Simulation summary

Calculations on the ordered PbS0.6Se0.4 (110) surface in I4/mmm (film 12.0 angstroms in thickness) with r2SCAN+rVV10 yield an ionization potential of 4.56 eV.